DFT results

At the DFT-PBE level, the (112̄0) face of Mg₂BeCd₂Te₅ in R3m, #160 (6.8 Å thick film) shows a CBM depth below vacuum of 3.62 eV.